Computed values

Q: What does HSE06 hybrid DFT give for PtC10N2H8Cl4 [P-1]?
A: The theoretical minimum direct energy gap is 3.56 eV, the theoretical band gap in the presence of spin-orbit coupling is 3.31 eV and the theoretical direct gap Eg,dir with spin-orbit coupling included is 3.34 eV.

Q: What does HSE06 hybrid DFT give for Na2AlF5 [Cmcm]?
A: The theoretical minimum direct energy gap is 8.75 eV and the theoretical band gap in the presence of spin-orbit coupling is 8.75 eV.

Q: What does HSE06 hybrid DFT give for CrWO4 [Pc]?
A: The theoretical minimum direct energy gap is 0.81 eV.

Q: What does HSE06 hybrid DFT give for NH4Sn(HPO4)F [Pnma]?
A: The theoretical minimum direct energy gap is 4.04 eV, the theoretical band gap in the presence of spin-orbit coupling is 3.67 eV and the theoretical direct gap Eg,dir with spin-orbit coupling included is 4.03 eV.

Task: estimate the HSE06 hybrid DFT result for Na2TmWO4(PO4) [Ibca] (remark: 4f levels left out).
Answer: theoretical minimum direct energy gap 6.48 eV, theoretical band gap in the presence of spin-orbit coupling 6.43 eV and theoretical direct gap Eg,dir with spin-orbit coupling included 6.43 eV

Task: estimate the HSE06 hybrid DFT result for CdNiF5 [C2/c].
Answer: theoretical minimum direct energy gap 3.23 eV

Q: What does HSE06 hybrid DFT give for C12H12Cl2N2O4S [P-1]?
A: The theoretical minimum direct energy gap is 4.47 eV and the theoretical band gap in the presence of spin-orbit coupling is 4.38 eV.

Task: estimate the HSE06 hybrid DFT result for C11H10Cl2N2O4 [P-1].
Answer: theoretical minimum direct energy gap 3.25 eV and theoretical band gap in the presence of spin-orbit coupling 3.23 eV

Task: estimate the HSE06 hybrid DFT result for NaBa2NpO6 [C2/m].
Answer: theoretical minimum direct energy gap 3.08 eV, theoretical band gap in the presence of spin-orbit coupling 2.76 eV and theoretical direct gap Eg,dir with spin-orbit coupling included 2.76 eV

Task: estimate the HSE06 hybrid DFT result for GdYBr6 [C2].
Answer: theoretical minimum direct energy gap 4.72 eV

Task: estimate the r2SCAN meta-GGA result for SrBi2O3(TeO3) [R3].
Answer: theoretical minimum direct energy gap 3.40 eV and theoretical band gap in the presence of spin-orbit coupling 2.43 eV

Task: estimate the HSE06 hybrid DFT result for Ba4Am3O10 [I4/mmm].
Answer: theoretical minimum direct energy gap 0.41 eV

Q: What does HSE06 hybrid DFT give for BiCuGe2O6 [C2/c]?
A: The theoretical minimum direct energy gap is 2.72 eV, the theoretical band gap in the presence of spin-orbit coupling is 2.30 eV and the theoretical direct gap Eg,dir with spin-orbit coupling included is 2.35 eV.

Task: estimate the HSE06 hybrid DFT result for Ag2GeO3 [Cmc21].
Answer: theoretical minimum direct energy gap 1.57 eV and theoretical band gap in the presence of spin-orbit coupling 1.18 eV
Experimentally, Ag2GeO3 (phase not stated) has a band gap of 1.8 eV.

Task: estimate the HSE06 hybrid DFT result for CuFe5(PO4)6 [R3].
Answer: theoretical minimum direct energy gap 2.14 eV

Task: estimate the HSE06 hybrid DFT result for RbNaCeO3 [P21/m].
Answer: theoretical minimum direct energy gap 4.20 eV and theoretical band gap in the presence of spin-orbit coupling 4.07 eV

Q: What does HSE06 hybrid DFT give for C10H16CuIN4S2 [C2/c]?
A: The theoretical minimum direct energy gap is 4.22 eV, the theoretical band gap in the presence of spin-orbit coupling is 4.07 eV and the theoretical direct gap Eg,dir with spin-orbit coupling included is 4.19 eV.

Task: estimate the HSE06 hybrid DFT result for Rb2NaBP2 [C2/m].
Answer: theoretical minimum direct energy gap 2.62 eV and theoretical band gap in the presence of spin-orbit coupling 2.51 eV

Q: What does HSE06 hybrid DFT give for KNaMoBr6 [P-31c]?
A: The theoretical minimum direct energy gap is 1.34 eV.

Q: What does HSE06 hybrid DFT give for RhSBr [F-43m]?
A: The theoretical minimum direct energy gap is 2.07 eV and the theoretical band gap in the presence of spin-orbit coupling is 2.01 eV.

Q: What does HSE06 hybrid DFT give for Li4VTe3O12 [P2]?
A: The theoretical minimum direct energy gap is 2.42 eV and the theoretical band gap in the presence of spin-orbit coupling is 2.35 eV.

Q: What does HSE06 hybrid DFT give for FeOF [P21/c]?
A: The theoretical minimum direct energy gap is 3.94 eV.

Q: What does GW (G0W0@r²SCAN) give for Cs2P2S6 [Immm]?
A: The theoretical minimum direct energy gap is 3.96 eV, the quasiparticle weight at the valence band maximum is 0.77, the QP weight at the CBM is 0.80, the theoretical band gap in the presence of spin-orbit coupling is 3.96 eV and the theoretical direct gap Eg,dir with spin-orbit coupling included is 3.96 eV.

Q: What does HSE06 hybrid DFT give for AcMnTeO6 [Cc]?
A: The theoretical minimum direct energy gap is 3.02 eV and the theoretical band gap in the presence of spin-orbit coupling is 2.88 eV.